Within r2SCAN meta-GGA, crystalline Tc on amorphous Al2O3 (remark: a learned potential made the glass; this method failed its lab check) is found to have an effective work function of 4.566 eV. Al3La on amorphous HfO2 was studied in r2SCAN meta-GGA (remark: a learned potential made the glass; this method failed a lab check: effective work function on HfO₂), where its effective work function equals 3.362 eV. Within r2SCAN meta-GGA, largely disordered PtSc on amorphous hafnium oxide (remark: a learned potential made the glass; this method failed its lab check) is found to have an effective work function of 3.654 eV. trimolybdenum silicide on amorphous hafnium silicate was studied in r2SCAN meta-GGA (remark: a learned potential made the glass; this method failed a lab check: effective work function on HfO₂), where its effective work function equals 4.367 eV. CoNi on amorphous zirconia was studied in r2SCAN meta-GGA (remark: a learned potential made the glass; this method failed a lab check: effective work function on HfO₂), where its effective work function equals 4.431 eV. Within r2SCAN meta-GGA, crystalline W₃ScN₄ on amorphous hafnium oxide, with 4.5 O/nm² at the interface (remark: a learned potential made the glass; this method failed its lab check) is found to have an effective work function of 4.515 eV. largely disordered Hf₃Ru on amorphous hafnium oxide, with 4.5 O/nm² at the interface was studied in r2SCAN meta-GGA (remark: a learned potential made the glass; this method failed its lab check), where its effective work function equals 3.446 eV. crystalline Hf₃TaN₄ on amorphous zirconia, with 2 O/nm² at the interface was studied in r2SCAN meta-GGA (remark: a learned potential made the glass; this method failed its lab check), where its effective work function equals 3.638 eV. Within r2SCAN meta-GGA, Mo₃Hf on amorphous hafnium oxide (remark: a learned potential made the glass; this method failed a lab check: effective work function on HfO₂) is found to have an effective work function of 3.700 eV. Within r2SCAN meta-GGA, crystalline Ti₃V on amorphous hafnium oxide (remark: a learned potential made the glass; this method failed its lab check) is found to have an effective work function of 3.518 eV. Within r2SCAN meta-GGA, Cu₃Os on amorphous alumina (remark: a learned potential made the glass; this method failed a lab check: effective work function on HfO₂) is found to have an effective work function of 4.101 eV. W₃Re on amorphous alumina was studied in r2SCAN meta-GGA (remark: a learned potential made the glass; this method failed a lab check: effective work function on HfO₂), where its effective work function equals 4.163 eV. Within r2SCAN meta-GGA, crystalline V₃TaN₄ on amorphous zirconia (remark: a learned potential made the glass; this method failed its lab check) is found to have an effective work function of 3.640 eV. crystalline Zr₃TiN₄ on amorphous zirconia, with 4.5 O/nm² at the interface was studied in r2SCAN meta-GGA (remark: a learned potential made the glass; this method failed its lab check), where its effective work function equals 4.116 eV. Within r2SCAN meta-GGA, crystalline MoTa on amorphous Al2O3 with 4.5 O/nm² between them (remark: a learned potential made the glass; this method failed its lab check) is found to have an effective work function of 4.276 eV. Within r2SCAN meta-GGA, crystalline MoZrC₂ on amorphous alumina, with 4.5 O/nm² at the interface (remark: a learned potential made the glass; this method failed its lab check) is found to have an effective work function of 4.176 eV. Within r2SCAN meta-GGA, crystalline NbRe on amorphous hafnium oxide, with 4.5 O/nm² at the interface (remark: a learned potential made the glass; this method failed its lab check) is found to have an effective work function of 4.199 eV. crystalline MoTiN₂ on amorphous alumina, with 2 O/nm² at the interface was studied in r2SCAN meta-GGA (remark: a learned potential made the glass; this method failed its lab check), where its effective work function equals 4.354 eV. Nb3Cu on amorphous ZrO2 was studied in r2SCAN meta-GGA (remark: a learned potential made the glass; this method failed a lab check: effective work function on HfO₂), where its effective work function equals 3.945 eV. Within r2SCAN meta-GGA, largely disordered Hf₃Cu on amorphous alumina, with 2 O/nm² at the interface (remark: a learned potential made the glass; this method failed its lab check) is found to have an effective work function of 3.751 eV. Within r2SCAN meta-GGA, Pt₃Ta on amorphous alumina (remark: a learned potential made the glass; this method failed a lab check: effective work function on HfO₂) is found to have an effective work function of 4.641 eV. Within r2SCAN meta-GGA, tungsten on amorphous alumina (remark: a learned potential made the glass; this method failed a lab check: effective work function on HfO₂) is found to have an effective work function of 4.024 eV. HfOs on amorphous alumina was studied in r2SCAN meta-GGA (remark: a learned potential made the glass; this method failed a lab check: effective work function on HfO₂), where its effective work function equals 3.843 eV. Within r2SCAN meta-GGA, crystalline WZrN₂ on amorphous hafnium oxide, with 4.5 O/nm² at the interface (remark: a learned potential made the glass; this method failed its lab check) is found to have an effective work function of 4.341 eV. crystalline Mo3Tl on amorphous ZrO2 with 2 O/nm² between them was studied in r2SCAN meta-GGA (remark: a learned potential made the glass; this method failed its lab check), where its effective work function equals 4.055 eV. Nb₃Ni on amorphous alumina was studied in r2SCAN meta-GGA (remark: a learned potential made the glass; this method failed a lab check: effective work function on HfO₂), where its effective work function equals 3.884 eV. Be₃Bi on amorphous hafnium silicate was studied in r2SCAN meta-GGA (remark: a learned potential made the glass; this method failed a lab check: effective work function on HfO₂), where its effective work function equals 4.038 eV. crystalline Ir₃Be on amorphous alumina was studied in r2SCAN meta-GGA (remark: a learned potential made the glass; this method failed its lab check), where its effective work function equals 4.756 eV. Within r2SCAN meta-GGA, Ta₃Lu on amorphous zirconia (remark: a learned potential made the glass; this method failed a lab check: effective work function on HfO₂) is found to have an effective work function of 3.682 eV. MoSi on amorphous HfO2 was studied in r2SCAN meta-GGA (remark: a learned potential made the glass; this method failed a lab check: effective work function on HfO₂), where its effective work function equals 4.043 eV. crystalline lutetium on amorphous zirconia was studied in r2SCAN meta-GGA (remark: a learned potential made the glass; this method failed its lab check), where its effective work function equals 3.578 eV. BiSn on amorphous Al2O3 was studied in r2SCAN meta-GGA (remark: a learned potential made the glass; this method failed a lab check: effective work function on HfO₂), where its effective work function equals 4.164 eV.